DFT results

crystal & space group & case & method & remark & result \\
\hline
gas-phase reaction ReBr(CO)5 → Re(CO)5 + Br & - & - & a collision-limit estimate on ωB97M(2)//PBE0-D3(BJ) & not checked against measurements & log10(k∞,max/s⁻¹) at 200 °C -18.9; log10(k∞,max/s⁻¹) at 300 °C -12.7; log10(k∞,max/s⁻¹) at 400 °C -8.2 \\
the gas-phase reaction MoO2Br → MoOBr + O & - & - & a collision-limit estimate on CCSD(T)//PBE0-D3(BJ) with Lindemann falloff & not checked against measurements & log10 of the upper-bound first-order rate constant (s⁻¹) at 300 °C under 100 Pa of N$_2$ -40.8 \\
gas-phase reaction SnMe3(SiH3) → SnMe3 + SiH3 & - & - & ωB97M-V//PBE0-D3(BJ) & - & reaction enthalpy for bond cleavage at 298 K 281.2 kJ/mol; free energy change ΔG for the reaction at 298 K, 1 bar 234 kJ/mol; free energy change ΔG for the reaction at 500 K, 1 bar 200 kJ/mol; free energy change ΔG for the reaction at 700 K, 1 bar 167 kJ/mol \\
monoclinic ScAl$_7$N$_8$ & Cm, monoclinic & H in an interstitial position, alloy with ordered site occupancies & HSE06 hybrid DFT & a lower state may be missing & most positive thermodynamically stable charge state 1 e; lowest stable net charge -1 e \\
amorphous In-Ga-Zn oxide (In:Ga:Zn = 4:1:1) & - & In atom (bonded to 6 O at 2.07 to 2.33 Å), defect-free, quenched sample 3 & HSE06 on r²SCAN geometries & such values missed their lab check, which had only other elements; a learned potential made the glass & ¹¹⁵In C_Q 210 MHz \\
α-cristobalite SiO$_2$(101) with 4.9 single Si-OH groups per nm² & - & reaction O-Hf(C5H5)(NMe2)2* + O3 → O-Hf(C5H5)(NMe2)(NMeCH2-OOOH)* (oxidant's insertion; following O-H* + HfCp(NMe2)3 → O-Hf(C5H5)(NMe2)2* + HNMe2; the grafted Hf is bonded to one O of the surface), in-plane supercell area 1.63 nm² & HSE06-D3(BJ)//r²SCAN+rVV10 & not checked against measurements; a barrierless path may exist; a higher saddle may lie on the way; a lower path may exist; its electronic state is in doubt; one determinant describes ozone poorly & relative energy of the transition state (zero = separated reactants) -0.30 eV; reverse activation energy 2.41 eV \\
reaction CpH* → (Cp)* + H* on Mo/N-terminated β-Mo2N(001) & - & - & r²SCAN+rVV10//rev-vdW-DF2 & the same calculation in rev-vdW-DF2 missed its lab check & E$_a$ from the adsorbed reactant 1.24 eV; transition-state energy referenced to the vapor-phase reactant -1.76 eV \\
($\bar{1}$11)-oriented monoclinic HfO$_2$ with a hydroxylated surface holding 2.3 terminal OH, 2.3 bridged OH and 2.3 H$_2$O per square nanometre & - & O atom (in C2H3O2; bonded to C, and to Hf of the surface) of reacted acetic acid (split into C2H3O2 (on Hf) and H (on O)), surface concentration Γ = 0.76 nm⁻² & PBEsol ΔSCF on r²SCAN+rVV10 geometries & its lab check passed, but had no case like this; other products may be lower & O 1s core ionization energy (relative to the vacuum level of the surface with no adsorbate, calibrated using one experimental peak) 536.68 eV; O 1s binding energy shift relative to the substrate peak 1.80 eV \\
orthorhombic NiSi & Pnma, orthorhombic & Ti in solid solution, rich conditions defined by equilibrium with the elemental solids or by vacancy formation energies falling to zero, other intermetallic or compound phases disregarded & r2SCAN meta-GGA & not checked against measurements & activation energy for interstitial diffusion at equilibrium under Ni-rich conditions, referenced to the most stable site 4.52 eV; activation energy for interstitial diffusion at equilibrium under Si-rich conditions, referenced to the most stable site 3.69 eV \\
bcc Mo Σ33 (33.6°) asymmetric grain boundary ($\bar{2}$ $\bar{1}$3 5)/($\bar{3}$ $\bar{3}$ 2) with an O interstitial & - & site at rank 76 of 90 in descending stability according to a machine-learned interatomic potential, solute atoms per area 0.72 nm⁻² & LAK + Landauer transport & the same calculation in r2SCAN missed its lab check on pure metals' clean boundaries & solute contribution to the specific grain boundary resistance 0.098 fΩ m²; resistance-area product 0.985 fΩ m²; mean reflection coefficient for electrons arriving from the ($\bar{2}$ $\bar{1}$3 5) grain 53.8 %; mean reflection coefficient for electrons arriving from the ($\bar{3}$ $\bar{3}$ 2) grain 53.3 %; Landauer–Büttiker conductance per unit area 0.5443 ×10¹⁵ S/m² \\
NiSi$_2$ & - & type A step (close-packed edge, {100}-type riser) between (111) terraces, fluorite structure, unreconstructed, Si-Ni-Si trilayer-terminated terraces, single-layer step, vicinal (113) surface, terrace width 5.5 Å, most stable edge termination in PBEsol at mid-range chemical potentials, lowest-coordinated atom 5-fold Si, stoichiometric & RPBE on rescaled PBEsol geometries & such dipoles came out smaller than the few measured ones & electric dipole moment of one repeat length of step (positive for work function change ΔΦ < 0) -0.194 D \\
thermal ALD of PtSi on Si-terminated PtSi(011) (axes b < a < c) from Pt(acac)2, then SiHCl3, then H2 & - & doses: 10 Pa for 2 s then 100 Pa for 10 s then 100 Pa for 10 s, with 5 s purges, acac: acetylacetonate & a mean-field microkinetic model on r²SCAN+rVV10//rev-vdW-DF2 (worse than guessing on published processes) & this model missed its lab check; the model has no sink for the precursor's carbon, so any that stays limits growth; saturation is unsure, as dense layers rebuild the surface; no growth of PtSi, with solid SiO2 favoured; that may be false, as this functional puts deposition too far uphill; not yet steady & net growth per cycle (GPC) of Pt at 300 °C 0.019 atoms/nm²; net growth per cycle (GPC) of Si at 300 °C 0.00 atoms/nm² \\
amorphous InGaZnO4 of low density (5.24 g/cm³) & - & O atom (bonded to 2 Ga; 2.94 Å from the defect) at interstitial H (charge -1; as H on metal; nearest metals In at 1.7 Å, Ga at 3.1 Å, Ga at 3.5 Å, Zn at 3.7 Å and Ga at 3.7 Å) & r2SCAN meta-GGA & not checked against measurements; a learned potential made the glass; usually not the lowest form at this charge; without the cell's charged background, about 0.2 eV higher per unit of positive charge; with the core hole its sign may differ & O 1s XPS binding energy shift (initial-state approximation) referenced to the mean of all O sites in the defect-free film -0.69 eV; initial-state ΔBE(O 1s) vs. the same atom without the defect -0.30 eV \\
inward diffusion of H at the Cu(111) surface & - & the most weakly bound atom of an adsorbed layer of 9.9 H atoms/nm² (5 per cell), with the others left on the surface, from its most stable site up to 2.15 Å deep to that 2.15 to 4.3 Å deep, no tunneling & r²SCAN+rVV10 + harmonic transition-state theory on rescaled rev-vdW-DF2 geometries and vibrations & not checked against measurements & rate constant at 200 °C expressed as log₁₀(k/s⁻¹) 8.2; rate constant at 300 °C expressed as log₁₀(k/s⁻¹) 9.0; rate constant at 400 °C expressed as log₁₀(k/s⁻¹) 9.6 \\
aqueous [Ru(C2H3N3)2(H2O)4]³⁺ & - & octahedral, doublet, ligand bound by 2 ring N, protonated at ring N ×2; ligand, in any protonation state: 1,2,4-triazole & B3LYP-D4/C-PCM with no outer waters & - & maximum harmonic vibrational wavenumber 3788 cm⁻¹ \\
amorphous phase of In-Ga-Zn-O with 4:2:3 cation stoichiometry & - & O atom (bonded to 1 In and 2 Zn; 3.71 Å from the defect) at an O vacancy holding one H (charge -1; as H on metal; the missing O was bonded to 2 In and 2 Zn; nearest metals Zn at 1.8 Å, Zn at 1.9 Å, In at 2.1 Å, In at 2.5 Å and Zn at 3.6 Å) & HSE06 on r²SCAN geometries & such values missed their lab check; a learned potential made the glass; it may ionize in a larger cell; metals trap two of the electrons, and in HSE06 such forms are almost never as stable as charge +1 & ¹⁷O quadrupolar coupling constant C_Q 5.26 MHz \\
Si dangling bond with two Si and one O back bonds near the Si(001)/SiO$_2$ interface & - & 1.2 Å into the Si from interface 1, total charge 0, reaction: Si-H + H2O → Si-OH + H2 & HISS + transition-state theory with a kT/h prefactor & one path at one site in one model; the products have a lower arrangement; not checked against measurements & base-10 logarithm of the reverse rate constant (s⁻¹) including zero-point energy at 125 °C -2.9; base-10 logarithm of the reverse rate constant (s⁻¹) including zero-point energy at 400 °C 3.8 \\
bare Si(100) slab with p(2×2) dimer buckling & - & I atom (in H2ISi; bonded to Si, and to Si of the surface) of reacted SiH2I2 (split into H2ISi (on Si) and I (on Si)), surface concentration Γ = 0.85 nm⁻² & r²SCAN+rVV10 & other products may be lower & I–Si bond length 2.56 angstrom; I–Si bond length to the surface 2.78 angstrom; vertical position with respect to the top non-H surface atom prior to adsorption 1.9 angstrom \\
gas-phase reaction GaEt3 + NH3 → GaEt2(NH2) + C2H6 & - & - & ωB97M(2)//PBE0-D3(BJ) & not checked against measurements & ΔrH(298 K) -73.0 kJ/mol \\
clean AlN(10$\bar{1}$0) surface & - & O atom (bonded to H and C, and to Al of the surface) of intact adsorbed EtOH, surface concentration Γ = 1.08 nm⁻² & HSE06 ΔSCF on r²SCAN+rVV10 geometries & not checked against measurements; at best metastable, as a reacted form is lower & core-level O 1s binding-energy shift (relative to O bonded to H and C in gaseous EtOH) 0.88 eV \\
isolated Ne⁰–Al⁰ atom pair & - & lowest electronic state identified & scalar-relativistic r²SCAN & - & splitting between the two lowest-energy electron configurations found (R = 2.8 Å) 0.28 eV; splitting between the two lowest-energy electron configurations found (R = 3 Å) 0.18 eV \\
monoclinic ZrO$_2$ & - & In on the Zr site, total magnetic moment 1 μB for q = 0 and 0 μB for q = -1 & DD-r²SCAN & the same atoms are lower as another defect & mass-weighted lattice relaxation ΔQ between the 0 and -1 charge states 2.74 amu^½ Å; maximum atomic displacement between charge states 0 and -1 0.20 angstrom \\
monoclinic (P21/c) ZrO2 with Al on 6.25% of the cation sites and Ta on 6.25% of the cation sites & - & stress-free, one quasi-random Zr28Al2Ta2O64 cell & r²SCAN+rVV10 & - & monoclinic angle β 98.9 deg; volume per cation 34.55 Å3 \\
the aqueous cleavage of the Si-O bond of Si(OH)F2-OSiH3 (a cluster model of SiO2) by acetic acid & - & 3 further explicit waters, etchant at 1 mol/L, associative path & PBE0-D3(BJ)/SMD//B3LYP-D4 & this method missed its lab check; the change with temperature is unreliable & log10 k (Eyring, per bond, k in s⁻¹, 80 °C, 1 M etchant) -0.1 \\